Computed values

Crystal & System & Theory & Remark & Energy relative to the polar phase [meV per 10-atom cell] \\
\hline
one-layer CuSbP$_{2}$S$_{6}$ sheet adopting the CuInP$_{2}$S$_{6}$ structure & in a form with the mobile ion in the middle plane, moved towards the phosphorus, on the polar form's lattice & DFT-LDA & not checked against measurements & 177.42 \\